First-principles data

monoclinic Mn3Pd2 intermetallic [P2/m] by r²SCAN+rVV10 -> density 8.67 g/cm³, energy above competing phases 24 meV/atom, cohesive energy 4.27 eV/atom, states at Fermi level 0.25 per eV per atom
hexagonal tantalum gallium carbide Ta4GaC3 [P6_3/mmc] by r2SCAN -> formation energy -0.66 eV per atom